DFT results

We ran PET-OMat-S (machine-learned potential) on Pt3Ni5GeSi7 (Pm) and found that its shear modulus (Hill average) is 61.70 GPa, its Young's modulus (Hill average) is 164.4 GPa, its highest zone-centre vibration of the computed cell is 424.0 cm⁻¹ and its energy of mixing from Ni8GeSi7 and Pt8GeSi7 in the Pm structure is 8.562 meV/atom.
When a neutral carbon vacancy in tetragonal strontium carbide (24-atom supercell) is calculated with DFT (PBEsol), the net spin moment of the cell is 2.001 μB and the largest spin moment on one atom is 0.762 μB.